zinc-blende ZnSe in F4̄3m, In-for-Zn substitution, charge +1, atom: Zn with 4 Se at 2.44 to 2.49 Å, 4.1 Å from the defect by PBEsol ΔSCF on r2SCAN geometries (remark: such values missed their lab check, which had only other elements) -> Zn 2p core-level shift (CLS) referenced to the ideal bulk crystal 0.35 eV
substitutional Ga on the Ta site in amorphous Ta₄N, mean over sites by DFT-r2SCAN (remark: a learned potential made the glass) -> QB(Ga) -0.53 e, QTAIM atomic volume of Ga 16.9 Å³, Ga magnetic moment 0 μB, shortest Ga–X distance (X = any atom) 2.50 Å
Mn diffusing along the (112̄1)[11̄00] STGB of hcp Ru by DFT-r2SCAN (remark: this method missed its lab check) -> energy of substitutional Mn above the most favourable Mn configuration there 0.00 eV, relative energy of the substitutional Mn–vacancy pair on Ru sites, referenced to the most stable Mn state there 1.81 eV
interstitial oxygen near the interface between amorphous Hf₀.₅Zr₀.₅O₂ and the underlying amorphous SiO₂, 4.0 Å into the amorphous Hf0.5Zr0.5O2 from interface 1, bonded to 3 Hf + 1 O at charge +2, bonded to 1 Hf + 1 Si at charge -2 by TASK (remark: one site in one model; a metastable level in HSE06; the glass itself may hold the carrier; includes a wider rearrangement of the stack; the defect moves or rebonds away from this site; not converged with the cell's size; its depth differs with its charge; the same calculation in HSE06 missed its lab check) -> thermodynamic charge-state transition energy (0/-1) measured from the valence band top of amorphous Hf₀.₅Zr₀.₅O₂ 0.73 eV
6L WS₂ (AbA/CaC/AbA/BcB/AbA/BcB), sites lettered from the bottom, anions in capitals by rev-vdW-DF2 (remark: not checked against measurements; this method probably binds layers somewhat too strongly) -> interlayer binding energy per interface 22.57 meV Å⁻²
a-In–Ga–Zn–O with cation ratio In:Ga:Zn = 1:4:1, O atom (bonded to 3 Ga; 3.33 Å from the defect) at interstitial H (charge -1; as H on metal; nearest metals Ga at 1.6 Å, Ga at 1.8 Å, Zn at 2.8 Å, Ga at 3.1 Å and In at 3.2 Å) by DFT-r2SCAN (remark: such values missed their lab check; a learned potential made the glass; usually not the lowest form at this charge) -> electric quadrupole coupling constant C_Q of the O-17 nucleus 5.17 MHz, EFG tensor asymmetry 0.22
layered hexagonal (held flat) Al0.67Sc0.33N with Mg on 4.17% of the cation sites and Ti on 4.17% of the cation sites, stress-free, one quasi-random Al28Sc16Ti2Mg2N48 cell by DFT-PBEsol (remark: not checked against measurements) -> unit-cell dimension a 3.453 Å, lattice parameter c 4.276 Å
cyclic fragment cyclo[CH₂CHCHCH₂CHCHCHCH] adsorbed at the Al/Cu-terminated (101) facet of θ-CuAl₂ by detailed balance with unit sticking on rev-vdW-DF2 (remark: this method missed its lab check on binding energies; the surface itself rearranges) -> desorption rate constant at 200 °C, log10(k/s⁻¹) 7.2, desorption rate constant at 300 °C, log10(k/s⁻¹) 9.2, desorption rate constant at 400 °C, log10(k/s⁻¹) 10.6
hydroxyl-terminated α-Al₂O₃(0001) (15.3 μ-OH/nm²), band of the Si-O stretch of O bonded to two Al and Si (one mode per cell) at the reacting site after the step O-H* + SiPh(OMe)3 → O-SiPh(OMe)2* + MeOH, 1.4 nm² cell by r2SCAN+rVV10 (remark: not checked against measurements; the product may have lower forms) -> integrated IR absorption intensity per cell, polarised along the surface normal 170 km/mol
a-In–Ga–Zn–O with cation ratio In:Ga:Zn = 2:1:3, O atom (bonded to 2 In and 1 Zn; 3.86 Å from the defect) at interstitial H (charge +1; as a hydroxyl; nearest metals Zn at 2.2 Å, Zn at 2.4 Å, Zn at 2.4 Å, Zn at 2.5 Å and Zn at 3.2 Å) by DFT-r2SCAN (remark: such values missed their lab check; a learned potential made the glass; includes a lasting rearrangement of the glass) -> electric quadrupole coupling constant C_Q of the O-17 nucleus -2.02 MHz, EFG tensor asymmetry 0.28
bare (110)-oriented NiAl surface, ordered monolayer of the carboxylic acid C11H5F17O2 (R-COOH → RCOO* + ½ H2, R = 1H,1H,2H,2H-perfluorodecyl), 2.89 molecules per nm², 1 per cell by r2SCAN+rVV10 on rev-vdW-DF2 geometries (remark: not checked against measurements) -> reaction energy per molecule relative to the uncoated surface and gas-phase molecules (negative = favorable) -2.37 eV, WF of the uncoated surface 4.88 eV
Sn–O bond cleavage in SnF₃-OSn(OH)₃ (a cluster model of SnO₂) by H₂O₂ in aqueous solution with the reagent's O–O bond left intact, 3 further explicit waters, etchant at 1 mol/L, a path on which the metal first binds the new group by ωB97M-V/SMD//B3LYP-D4 (remark: this method missed its lab check; the change with temperature is unreliable; the metal has fewer neighbors than in many solids, so may react far more easily than its film; the metal may hold too few waters; ωB97M-V's barriers on metals are below measured ones; forms with a further bridge, which can be much lower, were left out) -> activation free energy at 80 °C (largest rise from the reactants or any earlier minimum, on or off the pathway) 59.7 kJ mol⁻¹, log10 of the reaction rate per bond in 1/s from the Eyring equation at 80 °C with 1 M etchant 4.0
the aqueous cleavage of the Si-H bond of SiH(SiH3)F-H (a cluster model of silicon) by OH⁻, 3 further explicit waters, etchant at 1 mol/L, associative path by DLPNO-CCSD(T)/CBS//B3LYP-D4 plus ωB97M-V/SMD solvation (remark: this method missed its lab check; in ωB97M-V/SMD it lies below a neighboring minimum, so is no barrier from that side) -> TS3 free energy referenced to the free reactants (H transfer, 25 °C) 21.1 kJ mol⁻¹
amorphous ZrO₂ on an amorphous Al₂O₃ substrate, Zr atom (bonded to 6 O at 2.01 to 2.15 Å; 2.2 Å from the defect's centre; 4.7 Å into the amorphous ZrO2 from the other interface) at an O vacancy (charge +2; 5.5 Å into the amorphous ZrO2 from the interface) in a stack by DFT-HSE06 (remark: one small model of the interface; includes a wider rearrangement of the stack) -> IAO partial charge on Zr in the ground state 1.55 e
zinc-blende gallium phosphide in F4̄3m, interstitial Al atom, charge +1, no free-carrier scattering by r2SCAN + T-matrix and Boltzmann transport (remark: this method missed its lab check on dopants that give free carriers; the defect's scattering is probably a little low; may not be converged in the phonon mesh) -> lattice contribution to the thermal conductivity at room temperature with 1 × 10¹⁷ defects per cm³ 102 W m⁻¹ K⁻¹, lattice component of the thermal conductivity at room temperature with 1 × 10¹⁸ defects per cm³ 93.2 W m⁻¹ K⁻¹, κph (T = 300 K, n_def = 1 × 10¹⁹ cm⁻³) 64.6 W m⁻¹ K⁻¹, lattice thermal conductivity κL (300 K, 1e20 defects/cm³) 32.7 W m⁻¹ K⁻¹, phononic thermal conductivity at room temperature with 1 × 10²¹ defects per cubic centimetre 15.5 W m⁻¹ K⁻¹
amorphous oxide of In and Ga in the atomic ratio 1:2, O atom (bonded to 1 In and 2 Ga; 3.93 Å from the defect) at an O vacancy holding one H (charge -1; as H on metal; the missing O was bonded to 2 In and 1 Ga; nearest metals In at 1.9 Å, In at 1.9 Å, Ga at 1.9 Å, In at 3.3 Å and Ga at 3.5 Å) by DFT-r2SCAN (remark: such values missed their lab check; a learned potential made the glass; metals trap two of the electrons, and in HSE06 such forms are almost never as stable as charge +1) -> electric quadrupole coupling constant C_Q of the O-17 nucleus 4.60 MHz, EFG tensor asymmetry 0.55
substitutional Zr on one Si site 0.4 Å below the Si-terminated TaSi₂(101̄2) surface by r2SCAN+rVV10 on rescaled rev-vdW-DF2 geometries (remark: the same calculation in rev-vdW-DF2 missed its lab check on pure metals) -> Zr_Si defect formation energy with chemical potentials from solid Zr and solid Si 0.53 eV, E_segr from a like site at 4.2 Å depth to this site (negative if exothermic) -1.33 eV
CH₂CHCHCH₂/Ir(100) adsorption system by detailed balance with unit sticking on r2SCAN+rVV10//rev-vdW-DF2 (remark: the same calculation in rev-vdW-DF2 missed its lab check on binding energies) -> desorption rate constant at 200 °C, log10(k/s⁻¹) -18.0, desorption rate constant at 300 °C, log10(k/s⁻¹) -11.7, desorption rate constant at 400 °C, log10(k/s⁻¹) -7.3
GaAlSb₂ in P4̄m2, interstitial Ru atom, an ordered alloy by r2SCAN+rVV10 (remark: the spin is unsure; a lower state may be missing) -> no. of unpaired electrons for defect charge +2 0.0, no. of unpaired electrons for defect charge +1 1, no. of unpaired electrons for defect charge 0 2, local magnetic moment on the Ru atom in charge state +1, within its PAW sphere 0.87 μB, local magnetic moment on the Ru atom in charge state 0, within its PAW sphere 1.54 μB
heavily thallium-doped 4H-SiC (P6_3mc) with 1.56% carbon-site substitution (7.6×10²⁰ cm⁻³), periodic array of neutral dopants, site beside 4 Si (hexagonal), at the undoped r2SCAN lattice, site symmetry 3m, no spin-orbit coupling by DFT-r2SCAN (remark: not checked against measurements; another form is close in energy, and other methods may prefer it) -> calculated mean energy of the majority-spin in-gap impurity band above the valence band maximum 1.33 eV, calculated onset of the in-gap majority-spin impurity band (VBM set to zero) 1.12 eV, calculated top of the majority-spin in-gap impurity band relative to the VBM 1.64 eV, majority-spin in-gap impurity band (IB) filling factor 100 %, Tl character of the majority-spin in-gap impurity band 31 %, projection of the spin-up (majority) in-gap impurity band onto the atoms adjacent to Tl 25 %
parallel bilayer of CdI2-type ZnCl2 on GaS in AbbA CaB stacking, sites lettered from the bottom, anions in capitals, strained to a common lattice by rev-vdW-DF2 (remark: not checked against measurements) -> Ev vs. top-surface vacuum level -6.353 eV, conduction band edge Ec relative to the vacuum level on the upper side -3.876 eV
substitution of C₂H₄NO₂⁻ for H₂O in aqueous [Ti(H₂O)₆]³⁺ to form [Ti(C₂H₅NO₂)(OH)(H₂O)₄]²⁺, ligand, in any protonation state: glycinate by PBE0-D3(BJ)/SMD//B3LYP-D4 with 12 explicit outer waters (remark: the same calculation in ωB97M-V/SMD missed its lab check; the method's mean absolute error on like measurements is 3.3 log units) -> log stability constant (log₁₀ K) at 25 °C 9.0
In₂O₃(111) (bixbyite, clean surface), F atom (in FXe; bonded to Xe) of reacted XeF2 (split into FXe (on O) and F (on In)), coverage 0.56 per nm² by r2SCAN on r2SCAN+rVV10 geometries (remark: other products may be lower; less sure, as electrons probably drifted into a level that the hole pulls down; a charge-transfer final state, so the main line may lie higher) -> q_Bader(F) with the core hole (hole charge included) 0.02 e, increase in the adsorbate's Bader electron population with the core hole (an overestimate of the charge transfer) 0.48
a-In–Ga–Zn–O with cation ratio In:Ga:Zn = 1:3:2, O atom (bonded to 1 Ga and 3 Zn; 2.83 Å from the defect) at an O vacancy (charge 0; the missing O was bonded to 1 Ga and 3 Zn; nearest metals Zn at 1.2 Å, Ga at 1.4 Å, Zn at 3.0 Å, Zn at 3.2 Å and Ga at 3.2 Å) by DFT-r2SCAN (remark: not checked against measurements; a learned potential made the glass; includes a lasting rearrangement of the glass; with the core hole its sign may differ) -> initial-state ΔBE(O 1s) vs. the O mean in the defect-free film 0.88 eV, initial-state O 1s core-level binding energy shift relative to the same atom in the defect-free structure 0.64 eV
Cu₂O(111), initially unterminated, after 7.3 O/nm² were exchanged for 2 Cl each, removal of one surface atom as CuCl(g), 1.24 nm² cell by r2SCAN+rVV10 (remark: not checked against measurements; a rebuilt layer, which a real surface needn't reach; an upper bound) -> removal energy at the easiest site found, with any ligands taken from the surface 2.60 eV
a-In–Ga–Zn–O with cation ratio In:Ga:Zn = 10:1:1, O atom (neighbours In at 2.08 Å (which has 5 O), In at 2.22 Å (5 O), In at 2.25 Å (5 O), In at 2.36 Å (6 O)), defect-free, quenched sample 5 by DFT-r2SCAN (remark: not checked against measurements; a learned potential made the glass) -> initial-state ΔBE(O 1s) vs. the O mean in the defect-free film 0.32 eV
diffusion of the Si self-interstitial in bulk Pnma NiSi by RPBE (remark: the same calculation in r2SCAN missed its lab check; the defect's lowest form includes an antisite, and might come apart) -> migration energy 1.05 eV
amorphous oxide of In and Zn in the atomic ratio 5:1, O atom (neighbours Zn at 2.02 Å (which has 4 O), In at 2.09 Å (6 O), In at 2.21 Å (6 O), In at 2.29 Å (6 O)), defect-free, quenched sample 6 by r2SCAN ΔSCF (remark: not checked against measurements; a learned potential made the glass) -> core-electron binding energy shift ΔCEBE of O 1s from the O mean in the defect-free film -0.44 eV
the first transition state in the aqueous oxidation of the Si-Ge bond of Si(OH)2F-GeH3 (a cluster model of SiGe) by H2O2, 3 further explicit waters, etchant at 1 mol/L, multistep oxidation; at this point: Si-O forms and H transfer by B3LYP-D4/C-PCM -> r(Si–Ge_leaving) 2.396 Å, imaginary frequency (absolute value) 462 cm⁻¹, d(Si–O) of the forming bond 1.990 Å, ∠(forming bond, bond to LG) 86 degrees
TiAlN₂ in I4₁/amd, Va_N-mediated Cd_N diffusion, an ordered alloy by DFT-r2SCAN (remark: this method missed its lab check; diffusion in real samples may be far faster) -> equilibrium-vacancy diffusion activation energy with the chemical potential set by N₂ 6.42 eV
a shorted capacitor of polar (Pca21) Hf0.5Zr0.5O2 (111) between Rh(111) electrodes, 6 cation planes thick, ordered alloy, fcc Rh strained to fit the film, abrupt single-domain model, polarization counted from cubic fluorite, with 1 O added for each outermost cation at its top interface, polarized toward the top interface by r2SCAN+rVV10 (remark: not checked against measurements) -> polarization along the film normal for the mid-film structure at zero electric field, with respect to cubic fluorite 40.4 μC/cm², electric displacement field at the center of the film 42.9 μC/cm², mid-film strain along the film normal, referenced to bulk with identical in-plane lattice constants 0.0 %, average out-of-plane polar displacement of cations relative to anions in the bulk 0.17 Å
Ge(100)-(2×1):H with one H per dimer Ge, ordered monolayer of the alkene C9H10 (Ge-H* + R-CH=CH2 → Ge-CH2CH2R*, R = benzyl), 3.13 molecules per nm², 2 per cell by r2SCAN+rVV10 on rev-vdW-DF2 geometries (remark: this kind of calculation missed its lab check; such changes were mostly too negative) -> ΔΦ (vacuum level shift, no band bending) -0.65 eV